SrMg2Ag3 (space group P6/mmm) by r2SCAN+SOC → calculated band gap 0.00 eV